Calculated properties

Q: What does PBEsol on HSE06 geometries give for the Cl_O-Nb_Zr associate in monoclinic ZrO2 (charge +1, spin 1/2, on the O site with 3 Zr at a mean 2.09 Å, about C1 symmetry, nucleus: Zr with 7 O at 2.04 to 2.26 Å, 3.35 Å from the atom with the most spin) (remark: not checked against measurements)?
A: The quadrupole coupling eQVzz/h of ⁹¹Zr is -28.5 MHz.

Q: What does DD-PBE0 on HSE06 geometries give for W on Hf's site next to a vacancy of Zr in HfZrO4 (Pc) (polar orthorhombic phase, Hf and Zr in alternate (001) planes, charge -1, spin 1/2, about C1 symmetry, nucleus: Zr with 7 O at 2.00 to 2.29 Å, 2.13 Å from the atom with the most spin) (remark: this charge is never the stable one)?
A: The quadrupole coupling eQVzz/h of ⁹¹Zr is 31.7 MHz and the net spin on the atom (in its Voronoi cell) is -0.013 electrons.